Simulation summary

PBEsol on r²SCAN+rVV10 geometries predicts that a free-standing (101) film of 5 cation layers cut from tetragonal (P42/nmc) ZrO2 (indexed on a 3.6 × 3.6 × 5.2 Å cell, with 1 NH3 taken up on each face per 45 Å² cell) (remark: not checked against measurements; sensitive to the arrangement of H) has an absolute difference in E_vac between the top and bottom surfaces of 0.01 eV.

LDA on r²SCAN+rVV10 geometries predicts that an unsupported (100) nanosheet comprising 8 cationic layers of t-HfO2 (P42/nmc) (indexing cell 3.6 Å × 3.6 Å × 5.2 Å, O-to-NH substitution density of 3 per 37 Å² per side) (remark: not checked against measurements; it may have no barrier to the lower form; sensitive to the arrangement of H; only metastable) has an absolute difference in E_vac between the top and bottom surfaces of 0.00 eV.

HSE06 on r²SCAN+rVV10 geometries predicts that an unsupported (001) nanosheet comprising 6 cationic layers of t-Hf0.5Zr0.5O2 (P42/nmc) (Miller indices referred to a 3.6 × 3.6 × 5.2 Å cell, alternating Hf and Zr planes, 2 NH3 adsorbed per 26 Å² cell on each surface) (remark: not checked against measurements; it may have no barrier to the lower form; sensitive to the arrangement of H; only metastable) has an absolute difference in E_vac between the top and bottom surfaces of 0.00 eV and an ionization potential change ΔI compared with the bare slab (bulk valence band top to vacuum level, both faces averaged) of -3.62 eV.

LDA on r²SCAN+rVV10 geometries predicts that a free-standing TiO2(101) thin film (rutile, P42/mnm, 6 cation layers) (double-sided adsorption, 1 NH3 per side per (2×1) cell of 50 Å²) (remark: not checked against measurements; sensitive to the arrangement of H) has an absolute difference in E_vac between the top and bottom surfaces of 0.00 eV.

LDA on r²SCAN+rVV10 geometries predicts that a freestanding Al2O3 thin film with (100) surfaces and 6 cation layers derived from the bulk θ structure (C2/m) (indexed using lattice parameters 11.8, 2.9 and 5.6 Å, 2×1 simulation cell, 2 HCl per 33 Å² added to each of the two surfaces) (remark: not checked against measurements; some molecules are loosely bound and turn easily; sensitive to the arrangement of H) has an absolute difference in E_vac between the top and bottom surfaces of 0.00 eV.

r²SCAN+rVV10 gives a free-standing GeO2(110) thin film (rutile, P42/mnm, 4 cation layers) (double-sided adsorption, 5 H2O per side per (2×1) cell of 36 Å²) (remark: not checked against measurements; some molecules are loosely bound and turn easily; sensitive to the arrangement of H) an absolute difference in E_vac between the top and bottom surfaces of 0.00 eV and an ionization potential change ΔI compared with the bare slab (bulk valence band top to vacuum level, both faces averaged) of -3.00 eV.